Calculated properties

Task: estimate the HSE06+D3 result for phosphoryl bromide (POBr$_{3}$) in Pmn2$_{1}$.
Answer: computed band gap 4.82 eV

Task: estimate the DFT (r2SCAN) result for Ca$_{3}$Ni$_{2}$O$_{6}$ (calcium nickel oxide) in R$\bar{3}$c.
Answer: computed band gap 1.05 eV